Computed values

Calculations on neutral antisite rhodium on the palladium sublattice in Cu₅Pd₂Rh (I4/mmm, #139) (32-atom cell, from the pure elements) with SevenNet-l3i5 (machine-learned potential) yield an energy of formation of 0.6 eV. Calculations on a neutral Ag vacancy (next to 8 Ag, 2 Mg and 4 Y) in MgY2Ag5 (I4/mmm) (32-atom cell, from the pure elements) with hybrid DFT (HSE06) (remark: doubtful: it includes the strain energy of another functional's geometry) yield an energy of formation of 0.9 eV. With r²SCAN+SOC, we obtain for a neutral silicon-site vacancy (site 3 of 3) in InLa₂Pd₃Si₄ (P4̄m2, #115) (30-atom cell, from the pure elements) (remark: doubtful: it includes the strain energy of another functional's geometry) an energy of formation of 1.3 eV. Calculations on a neutral P vacancy in YCuP (P63/mmc) (24-atom cell, from the pure elements) with MACE-MPA-0 (machine-learned potential) yield an energy of formation of 3.6 eV. With MS-B86bl, we obtain for a neutral platinum-site vacancy in Ag₅Pt (P4/mmm, #123) (24-atom cell, Pt-rich) (remark: doubtful: it includes the strain energy of another functional's geometry) an energy of formation of 0.8 eV. Calculations on a neutral native silver interstitial in Ag₂GaS₄Sc (I4̄, #82) (32-atom cell, from the pure elements) with hybrid DFT (HSE06) (remark: doubtful: it includes the strain energy of another functional's geometry) yield an energy of formation of 2.6 eV. With hybrid DFT (HSE06), we obtain for a neutral vanadium-site vacancy (next to 2 Rh and 6 V) in RhV₈ (I4/mmm, #139) (27-atom cell, Rh-rich) (remark: doubtful: it includes the strain energy of another functional's geometry) an energy of formation of 2.9 eV. With DFT (LDA), we obtain for neutral antisite aluminum on the phosphorus sublattice (site 1 of 3) in Al₂As₅Ga₆P₃ (Pm, #6) (32-atom cell, from the pure elements) (remark: doubtful: it includes the strain energy of another functional's geometry) an energy of formation of 2.4 eV. Calculations on a neutral Ge-on-Si antisite in HfGeSiN4 (I212121) (28-atom cell, from the pure elements) with rSCAN (remark: doubtful: it includes the strain energy of another functional's geometry) yield an energy of formation of 2.9 eV. With PET-OMAD-S (machine-learned potential), we obtain for a neutral native potassium interstitial in Cu₃KSe₂ (C2/m, #12) (36-atom cell, from the pure elements) an energy of formation of 1.1 eV. With DFT (PBEsol), we obtain for a neutral palladium-site vacancy (site 4 of 5) in BiPd₁₄Zr (P4/mmm, #123) (32-atom cell, from the pure elements) an energy of formation of 1.0 eV. With PET-OMat-S+D3(BJ) (machine-learned potential), we obtain for a neutral N vacancy (site 4 of 4) in Sc5Ga2N7 (C2/m) (42-atom cell, from the pure elements) an energy of formation of 3.1 eV. Calculations on a neutral oxygen interstitial in As₂BaLaPd₂ (P3̄m1, #164) (24-atom cell, from the pure elements) with vdW-DF-cx (remark: doubtful: it includes the strain energy of another functional's geometry) yield an energy of formation of -2.9 eV. With DFT (r2SCAN), we obtain for a neutral platinum-site vacancy (next to 8 Mg and 4 Pt) in Mg₂Pt₃Zr (P4/mmm, #123) (24-atom cell, from the pure elements) an energy of formation of 1.8 eV. Calculations on a neutral iron-site vacancy (next to 8 Fe) in Fe₇Rh (Im3̄m, #229) (32-atom cell, Rh-rich) with DFT (PBEsol) yield an energy of formation of 2.4 eV. With hybrid DFT (HSE06), we obtain for a neutral hydrogen interstitial in AcCl₄K (P4/mmm, #123) (24-atom cell, from the pure elements) (remark: doubtful: it includes the strain energy of another functional's geometry) an energy of formation of 2.3 eV.